Calculated properties

With r2SCAN, we obtain for NaTaSO2 (space group P4/mmm) (+1% biaxial strain in the (110) plane) an atomic volume of 15.5 Å^3/atom.